Calculated properties

crystal & case & functional & remark & result \\
\hline
bare CoSi2(111), ending in a Si-Co-Si trilayer & reaction [C6H5N]H* + HfCl4 → [C6H5N]HfCl3* + HCl at a full inhibitor layer of aniline (bound by aniline → C6H6N* + H*; 3.6 per nm²), 1.10 nm² cell & r2SCAN+rVV10 & not checked against measurements; other bonds change too & ΔE, separated reactants → separated products 0.61 eV \\
amorphous Ta$_{2}$O$_{5}$ (4.7 OH/nm²) after O-H* + RuCp2 → O-Ru(C$_{5}$H$_{5}$)* + CpH & reaction Ru(C5H5)* + H2 → RuH* + CpH, surface cell area 1.27 nm² & ωB97M-V//r2SCAN+rVV10 & not checked against measurements; one patch of a glass that a learned potential made; the reference surface relaxed to a lower form; the slab has a lower form & ΔE, separated reactants → separated products 2.77 eV \\
bare TiN(100) & reaction Ru(EtCp)2 → C14H17Ru* + H* (by C-H scission, on the surface's metal atoms; Ru(EtCp)2 = bis(ethylcyclopentadienyl)ruthenium) at a full inhibitor layer of diethyl disulfide (bound by Et2S2 → 2 C2H5S*; 2.8 per nm²), less one molecule per cell,, 1.78 nm² cell & optB88-vdW//r2SCAN+rVV10 & not checked against measurements; other bonds change too & reaction energy from the separated reactants to the adsorbed products 0.97 eV \\
wurtzite CoO(0001) with 5.7 bridging OH per nm² (a model of cobalt's native oxide) & reaction [C4H9O3P]* + Ru(tmm)(CO)3 → [C4H9O3P]Ru(tmm)(CO)2* + CO (Ru(tmm)(CO)3 = tricarbonyl(trimethylenemethane)ruthenium) at a full inhibitor layer of butylphosphonic acid (bound by BuPO3H2 → PC4H10O3* + H*; 2.8 per nm²), less one molecule per cell,, 1.40 nm² cell & rev-vdW-DF2//r2SCAN+rVV10 & not checked against measurements; this method nearly closes the oxide's gap & reaction energy from the separated reactants to the adsorbed products 0.68 eV; ΔE, separated reactants → separated products 0.77 eV \\
Ru(0001) with O adatoms occupying 25% of the hcp hollow sites in a (2×2) array & reaction MoO2Cl2 → MoO2Cl* + Cl* at a full inhibitor layer of (dimethylamino)trimethylsilane (bound by SiMe3(NMe2) → SiC3H9* + C2H6N*; 1.1 per nm²), surface cell area 1.76 nm² & r2SCAN+rVV10 & not checked against measurements & reaction energy from the separated reactants to the adsorbed products -2.94 eV \\
clean Mo(110) surface & reaction [C4H9S]* + AlCl3 → Cl* + [C4H9S]AlCl2 at a full inhibitor layer of butanethiol (bound by BuSH → C4H9S* + ½ H2; 5.9 per nm²), surface cell area 1.54 nm² & optB88-vdW//r2SCAN+rVV10 & not checked against measurements & ΔE, separated reactants → separated products 1.93 eV \\
bare cubic TaN(100), distorted & reaction HfCp2Cl2 → C10H9Cl2Hf* + H* (by C-H scission, with the H going to the surface's N; HfCp2Cl2 = dichlorobis(cyclopentadienyl)hafnium), surface cell area 1.54 nm² & optB88-vdW//r2SCAN+rVV10 & not checked against measurements; a structure isn't fully relaxed; its electronic state is in doubt; the ideal slab's distortion is peculiar to this cell & ΔE, separated reactants → adsorbed products, annealed surface -2.11 eV \\
clean Cu(111) surface & reaction Ru(tmm)(CO)3 → Ru(CO)3* + tmm* (Ru(tmm)(CO)3 = tricarbonyl(trimethylenemethane)ruthenium), surface cell area 0.88 nm² & r2SCAN+rVV10 & not checked against measurements & reaction energy from the separated reactants to the adsorbed products -1.66 eV \\